C<sub>18</sub>H<sub>8</sub>Se<sub>4</sub> (No. 14); r2SCAN+D3(BJ); m<sub>e</sub>*: 3.04 mₑ